PET-OMAD-S (machine-learned potential) run on PbCa3F8 [Pm-3m] finished: average volume per atom = 14.2 A^3/atom